Computed values

Q: What does LAK on r2SCAN geometries give for a Ga atom (with a share of the trapped electrons; neighbours O at 1.94, 1.99 and 2.13 Å; nearest metal Ga at 2.92 Å; 1.89 Å from the defect) at an O vacancy (charge 0; the missing O was bonded to 3 Ga; nearest metals Ga at 1.9 Å, Ga at 2.2 Å, Ga at 2.4 Å, Ga at 2.6 Å and Ga at 3.9 Å) in a-InGaO (In:Ga = 1:5) (remark: such values missed their lab check; a learned potential made the glass; the sign means little, as η is near 1)?
A: The quadrupole coupling C_Q of ⁷¹Ga is -27.9 MHz and the field-gradient asymmetry η is 0.95.

Q: What does LAK on r2SCAN geometries give for a Ga atom (bonded to 4 O at 1.78 to 1.87 Å) in a-InGaO (In:Ga = 1:2) (defect-free quenched configuration #8) (remark: such values missed their lab check; a learned potential made the glass; the sign means little, as η is near 1)?
A: The quadrupole coupling C_Q of ⁷¹Ga is -17.9 MHz.

Q: What does r2SCAN give for a Ga atom (bonded to 4 O; 2.71 Å from the defect) at interstitial H (charge -1; as H on metal; nearest metals Ga at 1.6 Å, Zn at 1.7 Å, Zn at 2.7 Å, Ga at 2.7 Å and Ga at 3.2 Å) in amorphous Ga-Zn oxide (Ga:Zn = 1:1) (remark: such values missed their lab check; a learned potential made the glass; usually not the lowest form at this charge; includes a lasting rearrangement of the glass)?
A: The quadrupole coupling C_Q of ⁷¹Ga is -16.5 MHz and the field-gradient asymmetry η is 0.43.

Task: estimate the r2SCAN result for a Ga atom (bonded to 4 O; to 5 O without the defect; 3.82 Å from the defect) at an O vacancy (charge 0; the missing O was bonded to 1 In, 1 Ga and 2 Zn; nearest metals Ga at 1.3 Å, Zn at 1.8 Å, Zn at 1.9 Å, In at 2.4 Å and In at 3.3 Å) in In-Ga-Zn oxide (amorphous, 2:3:1 metal atomic ratio) (remark: such values missed their lab check; a learned potential made the glass).
Answer: quadrupole coupling C_Q of ⁷¹Ga -5.2 MHz and field-gradient asymmetry η 0.57